Calculated properties

Crystal; Space group; Case; Method; Remark; Result
4Hb-tantalum diselenide; -; ultrathin sheet, 1 layer thick; LDA; -; average DOS within approximately ±0.2 eV of the Fermi level 0.603 states/eV per atom
NbWS2Se2; No. 8; ultrathin sheet, 1 layer thick; GGA-PBEsol; -; average DOS within approximately ±0.2 eV of the Fermi level 0.543 states/eV per atom
SnHgSeTe; No. 160; ultrathin sheet, number of layers: 2; LDA; -; average DOS within approximately ±0.2 eV of the Fermi level 0.161 states/eV per atom
ordered W0.25Mo0.75(0001); No. 166; 4.6-Å-thick slab; GGA-PBE; -; average DOS within approximately ±0.2 eV of the Fermi level 0.708 states/eV per atom
ordered Ga0.5Al0.5Sb(010); No. 8; 11.2-Å-thick slab; GGA-PBE; -; average DOS within approximately ±0.2 eV of the Fermi level 0.301 states/eV per atom
Rb6PAs; P-6m2; (11-20) surface, 9.2 Å film; GGA-PBE; doubtful; average DOS within approximately ±0.2 eV of the Fermi level 0.441 states/eV per atom
La2Al2I; P63/mmc; (11-20) surface, 8.7 Å film; GGA-PBEsol; -; average DOS within approximately ±0.2 eV of the Fermi level 0.772 states/eV per atom
C54 titanium digermanide(100); -; 4.9-Å-thick slab; GGA-PBE; -; average DOS within approximately ±0.2 eV of the Fermi level 0.517 states/eV per atom
rhombohedral antimony(10-11); No. 166; 7.2-Å-thick slab; GGA-PBE; -; average DOS within approximately ±0.2 eV of the Fermi level 0.157 states/eV per atom
Fe3Si; Fm-3m; (110) surface, 7.9 Å film; PW91; -; "average DOS within approximately ±0.2 eV of the Fermi level 0.929 states/eV per atom; spin polarization near EF -34.08 %; maximum local spin moment 2.634 μB"
WN; -; (11-20) film, about 7 Å thick; vdW-DF-cx; -; average DOS within approximately ±0.2 eV of the Fermi level 0.612 states/eV per atom
TeS3; No. 229; -; RPBE; -; average DOS within approximately ±0.2 eV of the Fermi level 0.611 states/eV per atom
BeFeNiSi; No. 216; -; LDA; -; "average DOS within approximately ±0.2 eV of the Fermi level 0.492 states/eV per atom; average electron speed at the Fermi level 3.015 10⁵ m/s"
Ta2VC3(001); No. 71; 9.2-Å-thick slab; GGA-PBE; doubtful; average DOS within approximately ±0.2 eV of the Fermi level 0.573 states/eV per atom
Ru2CoPtAl4(110); No. 123; 6.3-Å-thick slab; r²SCAN; -; average DOS within approximately ±0.2 eV of the Fermi level 0.555 states/eV per atom
Fe3Pt; -; (111) slab, thickness: approx. 11 Å; revPBE; -; "average DOS within approximately ±0.2 eV of the Fermi level 1.136 states/eV per atom; spin polarization near EF -69.86 %; maximum local spin moment 2.904 μB"